r2SCAN+D3(BJ)-ATM gives AlCd2AgSe4(100) surface (I-42m) (t_film = 6.0 Å) an ionization energy of 5.99 eV.
DFT (LDA) gives VInCsCl6(11-20) surface (P312) (t_film = 13.0 Å) (remark: not the ground state) an ionization energy of 4.52 eV.
r2SCAN+D3(BJ) predicts that a sheet of ZrSn4S10 (C2/m) (1 layer) has an ionization energy of 6.97 eV.
HSEsol predicts that the (11-20) surface of In3Al2N4As (R3m) (5.3 Å film) has an ionization energy of 5.37 eV.
DFT-PBEsol predicts that Cu2SrSe2(11-20) surface (P-3m1) (t_film = 10.3 Å) has an ionization energy of 3.69 eV.
HSEsol predicts that a neutral Se-on-Sn antisite in a sheet of Hf2SnSe6 (36-atom cell) has an ionization energy of 6.56 eV.
DFT-PBEsol predicts that PbHgO3(11-20) surface (R-3) (t_film = 11.6 Å) has an ionization energy of 6.63 eV.
DFT-r2SCAN predicts that AlGaInP3(110) surface (Cmc21) (t_film = 7.7 Å) has an ionization energy of 5.76 eV.
DFT (LDA) predicts that a neutral V_Zr center in a sheet of ZrSHBr (calculated in a cell of 48 atoms) (remark: doubtful) has an ionization energy of 5.12 eV.
DFT-HSE06 gives the (11-20) surface of RbCaCO3F (P-6m2) (5.1 Å film) an ionization energy of 6.59 eV.
DFT-HSE06 gives a freestanding sheet of PdGeSe4 an ionization energy of 6.08 eV.
DFT-r2SCAN gives a (100)-oriented surface of cadmium metastannate (CdSnO3) (Pnma) (t_film = 5.6 Å) an ionization energy of 6.43 eV.
DFT-PBEsol gives SnCdRb2Cl6(10-10) surface (R-3) (t_film = 8.7 Å) an ionization energy of 6.15 eV.
DFT-r2SCAN predicts that the (110) surface of Ti2RuNiSb2 (I-42d) (4.2 Å film) has an ionization energy of 4.20 eV.
HISS predicts that a (100)-oriented surface of zinc diphosphide (ZnP2) (Pna21) (t_film = 13.8 Å) has an ionization energy of 5.63 eV.
r2SCAN+D3(BJ) gives a film with its surfaces parallel to the (110) planes of boron monoarsenide (BAs) (ca. 12 Å thick) an ionization energy of 5.29 eV.
mBEEF gives a freestanding sheet of lithium fluorosulfate (LiSO3F) (C2/m) (number of layers: 1) an ionization energy of 8.70 eV.
N12-SX predicts that GaBiO3(001) surface (Pnma) (t_film = 10.8 Å) (remark: doubtful: the cells may differ in a second way, such as a distortion that only some of them made, so their differences needn't come from the stated change) has an ionization energy of 5.36 eV.
DFT-HSE06 predicts that Y2MgBaO5(100) surface (Immm) (t_film = 3.8 Å) has an ionization energy of 5.08 eV.
DFT-HSE06 gives Zn5S4Se(100) surface (I-4m2) (t_film = 5.7 Å) an ionization energy of 6.46 eV.
DFT-HSE06 predicts that Ag2Cr2SbS6(010) surface (C2/m) (t_film = 10.7 Å) has an ionization energy of 5.26 eV.
DFT-PBEsol gives AgF2H(11-20) surface (R-3m) (t_film = 5.5 Å) an ionization energy of 5.91 eV.
r2SCAN+D3(BJ) gives RbPS3(110) surface (Immm) (t_film = 5.4 Å) an ionization energy of 5.43 eV.
DFT (LDA) predicts that SnCdGe2O6(010) surface (C2/c) (t_film = 10.0 Å) has an ionization energy of 5.68 eV.